Calculated properties

With DFT-PBEsol, we obtain for Ruddlesden-Popper Sr5Ti4O13 ((001) film at +1% biaxial strain, space group Cmc21, the ideal Ruddlesden-Popper cell's axes a ≤ b) (remark: the same calculation in PBEsol on the r2SCAN+rVV10 structure missed its lab check; its symmetry isn't settled) an electronic dielectric constant along a of 5.69, an ε^∞_bb of 5.69 and an optical dielectric constant along the c axis of 5.63.
Calculations on the perovskite modification of NaTaO₃ (epitaxial (001) film, in-plane biaxial strain of -1%, orthorhombic Pnma, pseudocubic cell with a ≤ b) with PBEsol on r2SCAN+rVV10 geometries (remark: this method missed its lab check) yield an electronic dielectric constant along a of 5.28, an ε^∞_bb of 5.28 and an optical dielectric constant along the c axis of 5.29.
With PBEsol on r2SCAN+rVV10 geometries, we obtain for a superlattice built from repeated rutile TiO₂/HfO₂ (001) bilayers (1 and 3 cation planes in turn, stress-free, space group Cmmm, the ideal rutile cell's axes a ≤ b) (remark: this method missed its lab check) an electronic dielectric constant along a of 5.19, an ε^∞_bb of 5.19 and an optical dielectric constant along the c axis of 5.86.
With PBEsol on r2SCAN+rVV10 geometries, we obtain for a superlattice built from repeated rutile TiO₂/SnO₂ (100) bilayers (1/3 cation-plane sequence, zero-stress P2 structure, undistorted rutile reference frame) (remark: this method missed its lab check) an electronic dielectric constant along a of 4.83, an ε^∞_bb of 4.84 and an optical dielectric constant along the c axis of 5.34.
With DFT (LDA), we obtain for the perovskite modification of SrTiO₃ ((001) film clamped to the lattice of SrIrO3, space group Ima2, pseudocubic axes a ≤ b) (remark: the same calculation in PBEsol on the r2SCAN+rVV10 structure missed its lab check; its symmetry isn't settled) an electronic dielectric constant along a of 6.10, an ε^∞_bb of 6.10 and an optical dielectric constant along the c axis of 6.29.
Calculations on the perovskite modification of SrZrO₃ ((111) epilayer with +2% biaxial strain, sp. gr. P21/c, pseudocubic a ≤ b ≤ c) with DFT-PBEsol (remark: the same calculation in PBEsol on the r2SCAN+rVV10 structure missed its lab check) yield an electronic dielectric constant along a of 4.68, an ε^∞_bb of 4.68 and an optical dielectric constant along the c axis of 4.66.
With PBEsol on r2SCAN+rVV10 geometries, we obtain for TiO₂ (anatase, 12 f.u.) with 2 of the Ti sites occupied by Al and 1 of the O sites vacant (most stable configuration found, cell and ions fully relaxed, C2/m symmetry, ideal anatase axes (a ≤ b)) (remark: this method missed its lab check) an electronic dielectric constant along a of 5.83, an ε^∞_bb of 5.62 and an optical dielectric constant along the c axis of 5.61.
With PBEsol on r2SCAN+rVV10 geometries, we obtain for an anatase TiO₂ supercell of 8 formula units with 1 Ti replaced by In and 1 Li added interstitially (most stable configuration found, fully relaxed cell, Cm symmetry, parent anatase axes a ≤ b) (remark: this method missed its lab check) an electronic dielectric constant along a of 6.28, an ε^∞_bb of 6.23 and an optical dielectric constant along the c axis of 5.82.
Calculations on Mg/Ta co-substituted anatase TiO₂ with 1 Mg and 2 Ta on the Ti sublattice per 16 f.u. (most stable configuration found, cell and ions fully relaxed, P-4m2 symmetry, ideal anatase axes (a ≤ b)) with DFT-PBEsol (remark: the same calculation in PBEsol on the r2SCAN+rVV10 structure missed its lab check) yield an electronic dielectric constant along a of 6.38, an ε^∞_bb of 6.38 and an optical dielectric constant along the c axis of 5.78.
Calculations on rutile TiO2 with 2 In for Ti and 1 O vacancy in 12 formula units (lowest arrangement found, stress-free, space group Pm, the ideal rutile cell's axes a ≤ b) with DFT-PBEsol (remark: the same calculation in PBEsol on the r2SCAN+rVV10 structure missed its lab check; the rutile cell can't hold a distortion that may lower it) yield an electronic dielectric constant along a of 6.06, an ε^∞_bb of 6.06 and an optical dielectric constant along the c axis of 6.81.
With PBEsol on r2SCAN+rVV10 geometries, we obtain for a rutile TiO₂ supercell (8 formula units) with 1 Er and 1 Ta substituting for Ti atoms (energetically most favorable arrangement found, stress-free monoclinic cell (Cm), referred to ideal rutile axes with a ≤ b) (remark: this method missed its lab check) an electronic dielectric constant along a of 6.31, an ε^∞_bb of 6.31 and an optical dielectric constant along the c axis of 7.32.
With PBEsol on r2SCAN+rVV10 geometries, we obtain for the perovskite modification of SrTiO₃ ((001) film at 0% biaxial strain, space group Cc, pseudocubic axes a ≤ b) (remark: this method missed its lab check; its symmetry isn't settled) an electronic dielectric constant along a of 6.21, an ε^∞_bb of 6.21 and an optical dielectric constant along the c axis of 6.22.
With PBEsol on r2SCAN+rVV10 geometries, we obtain for Sr-site-substituted SrTiO₃ in the perovskite structure (2 Ba per 8 f.u.) (one fully relaxed SQS supercell, Cm symmetry, a_pc ≤ b_pc ≤ c_pc) (remark: this method missed its lab check) an electronic dielectric constant along a of 6.31, an ε^∞_bb of 6.15 and an optical dielectric constant along the c axis of 6.15.
Calculations on rutile TiO₂ with 1 Ti replaced by Ge in a supercell of 8 formula units (commensurately strained (101) thin film on SnO₂, film space group P1, in the ideal rutile frame) with DFT-PBEsol (remark: the same calculation in PBEsol on the r2SCAN+rVV10 structure missed its lab check) yield an electronic dielectric constant along a of 5.78, an ε^∞_bb of 5.79 and an optical dielectric constant along the c axis of 7.57.
Calculations on the perovskite modification of LaScO₃ (film orientation: (001), biaxial strain: -3%, SG: P21/m, axes: pseudocubic, a ≤ b) with DFT-PBEsol (remark: the same calculation in PBEsol on the r2SCAN+rVV10 structure missed its lab check) yield an electronic dielectric constant along a of 5.17, an ε^∞_bb of 5.01 and an optical dielectric constant along the c axis of 5.16.
Calculations on TiO₂ in its anatase form ((001)-oriented film under +0.5% biaxial strain, space group I41/amd, axes of the ideal anatase cell with a ≤ b) with DFT-PBEsol (remark: the same calculation in PBEsol on the r2SCAN+rVV10 structure missed its lab check) yield an electronic dielectric constant along a of 6.87, an ε^∞_bb of 6.87 and an optical dielectric constant along the c axis of 6.31.